DFT results

Al(Me-amd)(C2H5)2 adsorbed on Al/Cu-terminated θ-CuAl2(101), Me-amd: N,N'-dimethylacetamidinate | rev-vdW-DF2 (remark: this method missed its lab check on binding energies) | harmonic-oscillator adsorption free energy at 10 Pa, 200 °C 0.12 eV | harmonic-oscillator adsorption free energy at 10 Pa, 300 °C 0.44 eV | harmonic-oscillator adsorption free energy at 10 Pa, 400 °C 0.75 eV
Al(acac)Cl2* on Al-terminated NiAl(100), acac: acetylacetonate | rev-vdW-DF2 (remark: this method missed its lab check on binding energies; an adsorbate has partly split) | harmonic-oscillator adsorption free energy at 10 Pa, 200 °C -2.04 eV | harmonic-oscillator adsorption free energy at 10 Pa, 300 °C -1.72 eV | harmonic-oscillator adsorption free energy at 10 Pa, 400 °C -1.41 eV
HF adsorbed on Rh(100) | rev-vdW-DF2 (remark: this method missed its lab check on binding energies) | harmonic-oscillator adsorption free energy at 10 Pa, 200 °C 0.67 eV | harmonic-oscillator adsorption free energy at 10 Pa, 300 °C 0.85 eV | harmonic-oscillator adsorption free energy at 10 Pa, 400 °C 1.02 eV
H2 adsorbed on Al-terminated Ni2Al3(10-11) | rev-vdW-DF2 (remark: this method missed its lab check on binding energies) | harmonic-oscillator adsorption free energy at 10 Pa, 200 °C 0.63 eV | harmonic-oscillator adsorption free energy at 10 Pa, 300 °C 0.76 eV | harmonic-oscillator adsorption free energy at 10 Pa, 400 °C 0.89 eV
Al(C2H5)2Cl adsorbed on η2-CuAl(001) terminated by Al and Cu (axes b < c < a) | r²SCAN+rVV10//rev-vdW-DF2 (remark: the same calculation in rev-vdW-DF2 missed its lab check on binding energies) | harmonic-oscillator adsorption free energy at 10 Pa, 200 °C -0.63 eV | harmonic-oscillator adsorption free energy at 10 Pa, 300 °C -0.36 eV | harmonic-oscillator adsorption free energy at 10 Pa, 400 °C -0.08 eV